1. ordered Hf₀.₅Zr₀.₅O₂ (Cmmm), Pb at the Hf position: DD-RSH-CAM (remark: this charge state isn't settled) d_min(Pb–O), q = -2 2.33 Å, displacement of Pb from the lattice site in charge state -2 0.01 Å
2. rutile O₂Ti (P4₂/mnm), Pb at the Ti position: DFT-r2SCAN d_min(Pb–O), q = 0 2.10 Å, displacement of Pb from the lattice site in charge state 0 0.00 Å, d_min(Pb–O), q = -2 2.22 Å, displacement of Pb from the lattice site in charge state -2 0.01 Å
3. periclase (MgO), Pb at the Mg position: DFT-r2SCAN d_min(Pb–O), q = +2 2.13 Å, displacement of Pb from the lattice site in charge state +2 0.00 Å
4. alpha-Ga₂O₃ (R3̄c), Pb at the Ga position: DD-RSH-CAM d_min(Pb–O), q = +1 2.05 Å, displacement of Pb from the lattice site in charge state +1 0.07 Å, d_min(Pb–O), q = -1 2.23 Å, displacement of Pb from the lattice site in charge state -1 0.40 Å
5. B-O₅Ta₂, Pb at the Ta position: DFT-HSE06 d_min(Pb–O), q = -3 2.22 Å, displacement of Pb from the lattice site in charge state -3 0.19 Å
6. GaInO₄Zn (R3m), Pb at the Zn position: DFT-r2SCAN d_min(Pb–O), q = +2 2.05 Å, displacement of Pb from the lattice site in charge state +2 0.02 Å, d_min(Pb–O), q = +1 2.15 Å, displacement of Pb from the lattice site in charge state +1 0.06 Å, d_min(Pb–O), q = 0 2.25 Å, displacement of Pb from the lattice site in charge state 0 0.14 Å
7. alpha-quartz SiO2 (P3221), Pb on Si's site: DFT-r2SCAN d_min(Pb–O), q = -2 2.19 Å, displacement of Pb from the lattice site in charge state -2 0.77 Å
8. HfO2 (Pca21), Pb on Hf's site: DD-RSH-CAM (remark: this charge state isn't settled) d_min(Pb–O), q = +2 2.05 Å, displacement of Pb from the lattice site in charge state +2 0.15 Å, d_min(Pb–O), q = 0 2.06 Å, displacement of Pb from the lattice site in charge state 0 0.05 Å, d_min(Pb–O), q = -2 2.23 Å, displacement of Pb from the lattice site in charge state -2 0.13 Å
9. Aurivillius-phase Bi₂O₉SrTa₂ (Cmc2₁), Pb at the Bi position: DFT-r2SCAN d_min(Pb–O), q = -1 2.40 Å, displacement of Pb from the lattice site in charge state -1 0.21 Å